DFT results

Task: estimate the r2SCAN-D4//ωB97X-D3(BJ) result for RhFCl⁺ formation from gas-phase RhFCl2 (e⁻ + RhFCl2 → RhFCl⁺ + Cl + 2e⁻) (remark: not checked against measurements; a ground state's spin is unsure).
Answer: thermochemical threshold energy at 0 K 12.82 eV

Q: What does r2SCAN-D4//ωB97X-D3(BJ) give for the gas-phase dissociative ionization e⁻ + SiBrI2 → SiBrI⁺ + I + 2 e⁻ (remark: not checked against measurements)?
A: The thermochemical threshold energy at 0 K is 10.48 eV.

Q: What does r2SCAN give for an O atom (bonded to 3 Ga; 3.43 Å from the defect) at an O vacancy holding two H (charge +2; as one H on metal and a hydroxyl; the missing O was bonded to 3 Ga; nearest metals Ga at 1.8 Å, Ga at 1.9 Å, Ga at 2.2 Å, Ga at 2.8 Å and Ga at 2.9 Å) in Ga2O3 in the amorphous phase (remark: such values missed their lab check; a learned potential made the glass)?
A: The quadrupole coupling C_Q of ¹⁷O is 5.09 MHz and the field-gradient asymmetry η is 0.50.

Q: What does HISS give for interstitial Co in α-Al2O3 in R-3c (net spin 0 μB at charge +3 and 1 μB at charge +2, in a metastable form at charge +2) (remark: such values missed their lab check)?
A: The relaxation energy (charge +3, from the geometry of charge +2) is 1.61 eV, the Huang Rhys factor (charge +3, from the geometry of charge +2) is 20, the effective phonon energy (charge +3, along the +3/+2 configuration coordinate) is 76 meV, the relaxation energy (charge +2, from the geometry of charge +3) is 1.71 eV, the Huang Rhys factor (charge +2, from the geometry of charge +3) is 21 and the effective phonon energy (charge +2, along the +3/+2 configuration coordinate) is 75 meV.

Task: estimate the LC-ωPBE-D3(BJ)/SMD//B3LYP-D4 result for the aqueous oxidation of the Si-Si bond of SiH(SiH3)2-SiH3 (a cluster model of silicon) by H2O2 (3 further explicit waters, etchant at 1 mol/L, multistep oxidation) (remark: this method missed its lab check).
Answer: Gibbs energy barrier at 25 °C (largest rise from the reactants or any minimum reached first) 152.5 kJ/mol and log10 of the Eyring rate per bond in s⁻¹ (25 °C, 1 mol/L of etchant) -13.9

Q: What does r2SCAN+rVV10 give for GdScO3 (perovskite) (orthorhombic Pnma, fully relaxed, pseudocubic setting with a ≤ b ≤ c) (remark: this method missed its lab check)?
A: The soft-mode frequency along a is 129 cm-1, the soft-mode frequency along b is 172 cm-1, the soft-mode frequency along c is 172 cm-1, the soft-mode share of the ionic permittivity along a is 0.62, the soft-mode share of the ionic permittivity along b is 0.27 and the soft-mode share of the ionic permittivity along c is 0.27.

Q: What does PBE0-D3(BJ)//ωB97X-D3(BJ) give for the gas-phase ion-pair formation e⁻ + InMe2(dmae) → InMe(dmae)⁺ + CH3⁻ + e⁻ (dmae: 2-dimethylaminoethoxo) (remark: not checked against measurements)?
A: The thermochemical threshold energy at 0 K is 8.19 eV.

Q: What does r2SCAN+rVV10 give for the reaction N-H* + HfCp(NMe2)3 → N-Hf(C5H5)(NMe2)2* + HNMe2 (HfCp(NMe2)3 = (cyclopentadienyl)tris(dimethylamido)hafnium) at a full inhibitor layer of CF3COOH (bound by CF3COOH + NH2* → C2O2F3* + NH3; 3.4 per nm²) on non-crystalline Si3N4 with 4.3 surface NH2 and 4.3 surface NH per square nanometer (A = 1.16 nm² per cell) (remark: not checked against measurements; its edge-sharing tetrahedra may be unusually reactive; one patch of a glass that a learned potential made; the slab has a lower form)?
A: The reaction energy (from the separated reactants to the separated products) is 0.51 eV.

Task: estimate the PBEsol on r2SCAN geometries result for interstitial Pt in NiSi in Pnma (remark: not checked against measurements; it pushes an atom of Ni off its site).
Answer: solution energy (against bulk Pt) 0.55 eV

Task: estimate the rev-vdW-DF2//r2SCAN+rVV10 result for SiCl2 adsorbed on monolayer MoS2 (freestanding) (molecularly adsorbed at 0.72 per nm²) (remark: not checked against measurements).
Answer: adsorption energy (negative if bound) -0.49 eV

Task: estimate the rev-vdW-DF2 result for Fe interstitial impurity inside a free-standing trigonal-prismatic (2H) MoSe2 monolayer.
Answer: most stable charge with Fermi level in mid gap 0.00 e

Task: estimate the PBEsol + Landauer transport result for the Σ5 (430)/(100)[001] asymmetric tilt grain boundary in fluorite CoSi2 (remark: the same calculation in r2SCAN missed its lab check on pure metals' clean boundaries; its magnetic state is unsure).
Answer: specific resistance of one spin channel alone (spin up) 4.99 fΩ m² and specific resistance of one spin channel alone (spin down) 5.04 fΩ m²

Task: estimate the PBEsol ΔSCF on r2SCAN+rVV10 geometries result for a surface O atom (bonded to 2 Zn, and to Zn of the adsorbate; 0.2 Å above the adsorbate-free surface's top heavy atom) beside the adsorbed product of the step O-ZnEt* + H2O → O-Zn(OH)* + C2H6 (earlier: ZnEt2 binds at O-H and loses Et as C2H6) on (0001) face of wurtzite-structure ZnO after hydroxylation, carrying 5.6 OH bridges per nm² (adsorbed at an areal density of 0.92/nm²) (remark: its lab check passed, but had no case like this; the slab has an unscreened polarization field; the slab's own field lowers the top's lines by roughly 0.2 eV against the substrate's; the product may have lower forms).
Answer: core-level O 1s binding energy (from the vacuum level of the adsorbate-free surface, calibrated to one measured line) 532.79 eV and core-level O 1s binding-energy shift (relative to the substrate's own line) -0.73 eV

Task: estimate the HSE06 on r2SCAN geometries result for GaN (space group P6_3mc) doped with 9.2×10²⁰ cm⁻³ of Te replacing 2.08% of the N atoms (periodic neutral impurities, r2SCAN lattice of the undoped host, spin-orbit coupling neglected) (remark: not checked against measurements).
Answer: Fermi level above the conduction band edge (undoped host with as many electrons in jellium) 1.187 eV

Task: estimate the RPBE result for Si on V's site paired with one V vacancy in VSi2 (vanadium disilicide) in P6_222 (remark: the same calculation in r2SCAN missed its lab check on diffusion in compounds; a lower path may exist; uses lower magnetic states in which it wasn't relaxed).
Answer: migration barrier (in the basal plane) 4.24 eV, activation energy of diffusion, formation plus migration (in the basal plane, stoichiometric crystal at 300 °C) 9.05 eV, migration barrier (along c) 4.18 eV and activation energy of diffusion, formation plus migration (along c, stoichiometric crystal at 300 °C) 8.99 eV

Task: estimate the PBEsol result for polar orthorhombic (Pca21) HfO2 with Ba on 3.12% of the cation sites and compensating vacancies on 1.56% of the O sites ((111) film at +1% biaxial strain, one quasi-random Hf31BaO63 cell, uniform polarization reversal with oxygen crossing the cation planes, through Pbcm) (remark: the same calculation in r2SCAN+rVV10 missed its lab check; real films switch at far lower fields).
Answer: intrinsic coercive field from the path's steepest slope (forward) 20.0 MV/cm and intrinsic coercive field from the path's steepest slope (backward) 18.0 MV/cm

Task: estimate the HSE06 (partly with r2SCAN force constants) + T-matrix and Boltzmann transport result for a substitutional B impurity at the Al site in zinc-blende aluminum phosphide (charge-neutral) (remark: the same calculation in r2SCAN missed its lab check).
Answer: threshold defect concentration (lowering the lattice thermal conductivity at 300 K by 10%) 1.5e+19 cm⁻³ and threshold defect concentration (lowering the lattice thermal conductivity at 300 K by 50%) 2.6e+20 cm⁻³

Q: What does transition-state theory on optB88-vdW//r2SCAN+rVV10 give for the reaction [C4H10O3P]* + Mo(CO)6 → [C4H10O3P]Mo(CO)5* + CO at a full inhibitor layer of butylphosphonic acid (bound by BuPO3H2 → PC4H10O3* + ½ H2; 5.9 per nm²), less one molecule per cell, on clean (110) facet of Mo (1.54 nm² supercell, gas pressure 10 Pa) (remark: not checked against measurements; from a constrained structure, not a true saddle; the final products' energy is unknown; the reference layer relaxed to a lower form; with estimated vibrations)?
A: The log10 of the net rate per site in s⁻¹, ignoring competing reactions (150 °C) is -66.6, the log10 of the net rate per site in s⁻¹, ignoring competing reactions (250 °C) is -54.6 and the log10 of the net rate per site in s⁻¹, ignoring competing reactions (350 °C) is -46.4.

Q: What does HSE06 give for O-site vacancy in 1:1 In:Zn amorphous oxide (cation atomic ratio) (N = 162 atoms, sample 3, E_F − E_CBM = 0, with respect to ½O2) (remark: a learned potential made the glass; not checked against measurements)?
A: The formation energy at the most stable site (charge +2) is 1.25 eV and the formation energy at the most stable site (charge 0) is 2.59 eV.

Task: estimate the r2SCAN result for an O atom (bonded to 1 In, 1 Ga and 1 Zn; 2.23 Å from the defect) at interstitial H (charge +1; as a hydroxyl; nearest metals Ga at 2.4 Å, In at 2.6 Å, In at 2.7 Å, In at 3.0 Å and Ga at 3.3 Å) in amorphous In-Ga-Zn oxide (In:Ga:Zn = 2:2:1) (remark: such values missed their lab check; a learned potential made the glass; includes a lasting rearrangement of the glass).
Answer: quadrupole coupling C_Q of ¹⁷O 3.94 MHz and field-gradient asymmetry η 0.52

Q: What does rev-vdW-DF2 give for CH3CHCH2 adsorbed on the Rh(111) surface precovered with 4.0 × 10^14 CH3C/cm² (in-plane cell area 1.01 nm²) (remark: this method missed its lab check on clean surfaces)?
A: The adsorption energy (negative if bound) is -1.07 eV and the change in adsorption energy from the clean surface (positive if weaker) is 0.21 eV.

Q: What does optB88-vdW//rev-vdW-DF2 give for CH2NH2(ads) → CHNH2(ads) + H(ads) on Si-terminated IrSi(011) (axes b < a < c) (remark: not checked against measurements)?
A: The reaction energy (each species adsorbed separately) is 0.36 eV.

Q: What does r2SCAN with a full core hole give for an O atom (neighbours Zn at 1.97 Å (which has 5 O), In at 2.06 Å (5 O), In at 2.06 Å (5 O)) in low-density amorphous InGaZnO4 (5.24 g/cm³) (non-defective cell, melt-quench realization 2, spectrum broadened by 1 eV, photon energies calibrated using the experimental ZnO peak) (remark: not checked against measurements; a learned potential made the glass)?
A: The peak cross-section of the O K-edge absorption (1st of 5 peaks) is 0.77 Mb, the peak cross-section of the O K-edge absorption (2nd of 5 peaks) is 0.76 Mb, the peak cross-section of the O K-edge absorption (3rd of 5 peaks) is 0.75 Mb, the peak cross-section of the O K-edge absorption (4th of 5 peaks) is 0.61 Mb and the peak cross-section of the O K-edge absorption (5th of 5 peaks) is 0.38 Mb.

Task: estimate the RPBE + a Boltzmann size-effect model result for Ti2InC in P6_3/mmc (orientation-averaged, single crystal, diffuse surface scattering (p = 0)) (remark: not checked against measurements; its bulk resistivity comes from a calculation that missed its lab check).
Answer: thin-film resistivity at 295 K (5 nm thick) 60.2 μΩ cm, thin-film resistivity at 295 K (10 nm thick) 42.0 μΩ cm, thin-film resistivity at 295 K (20 nm thick) 32.0 μΩ cm and thin-film resistivity at 295 K (50 nm thick) 25.6 μΩ cm

Task: estimate the CCSD(T)//ωB97X-D3(BJ) result for the gas-phase dissociative electron attachment e⁻ + Ru(EtCp) → Ru + EtCp⁻ (remark: not checked against measurements; some of this molecule's thresholds have a large triples correction; an atom's spin-orbit lowering may be too small).
Answer: thermochemical threshold energy at 0 K 1.70 eV

Task: estimate the a collision-limit estimate on ωB97M-V//PBE0-D3(BJ) result for the gas-phase reaction [InMe2(OAc)]2 → 2 InMe2(OAc) (remark: not checked against measurements).
Answer: log10 of an upper bound on the high-pressure rate constant in s⁻¹ (200 °C) 10.3 and log10 of an upper bound on the high-pressure rate constant in s⁻¹ (300 °C) 12.0

Task: estimate the RPBE ΔSCF on r2SCAN+rVV10 geometries result for a C atom (in C8H12Pt; bonded to H and 2 C, and to Ru of the surface; C-C 1.46 to 1.47 Å, C-surface Ru 2.33 Å) of reacted Pt(MeCp)Me3 (split into C8H12Pt (on Al and Ru), CH3 (on Al and Ru) and H (on Ru)) on bare, unpassivated (110) RuAl (adsorbed at an areal density of 1.00/nm²) (remark: its lab check passed, but had no case like this; other products may be lower).
Answer: core-level C 1s binding energy (from the Fermi level, calibrated to one measured line) 283.72 eV

Task: estimate the r2SCAN+rVV10//rev-vdW-DF2 result for the surface reaction CHCHC_ads → CHC_ads + CH_ads at the N/Ti-terminated (100) surface of TiN (remark: not checked against measurements).
Answer: reaction energy (each species adsorbed separately) 1.26 eV

Q: What does B2GP-PLYP-D3(BJ)//ωB97X-D3(BJ) give for the reaction TiF4(OH2)(g) + e⁻ → TiF3(OH2)⁻(g, weakly bound fragment complex) + F(g) (remark: not checked against measurements; a ground state's spin is unsure)?
A: The thermochemical threshold energy at 0 K is 4.76 eV.

Q: What does ωB97M-V//ωB97X-D3(BJ) give for the gas-phase dissociation Sb(vinyl)Cl2⁻ → Sb(vinyl)Cl + Cl⁻ (remark: not checked against measurements)?
A: The dissociation energy at 0 K is 1.51 eV.

Q: What does HISS give for a regular In-O bond near the interface of amorphous Al2O3 on cubic bixbyite (Ia3̄) In2O3(001) (0.3 Å into the amorphous Al2O3 from interface 1, total charge 0, reaction: In-O + H2 → In-H + H-O) (remark: one path at one site in one model; the bonds that change differ from those named; not checked against measurements)?
A: The energy of the initial state relative to the neutral site alone and H2 in the gas is 1.17 eV and the energy of the transition state relative to the neutral site alone and H2 in the gas is 1.48 eV.

Q: What does r2SCAN give for an ordered alloy with Ti on 1 of 16 Si sites in Si (silicon) in Fd-3m (neutral Si15Ti supercell, space group F-43m, (111)[11-2] shear, all other stress components relaxed) (remark: the structure may change to another form before the highest stress)?
A: The strain energy (at 21% shear strain) is 103.2 meV/atom, the strain energy (at 21.4% shear strain) is 106.4 meV/atom, the strain energy (at 21.8% shear strain) is 109.6 meV/atom, the strain energy (at 22.5% shear strain) is 115.9 meV/atom, the strain energy (at 23.5% shear strain) is 124.0 meV/atom and the strain energy (at 24.5% shear strain) is 132.2 meV/atom.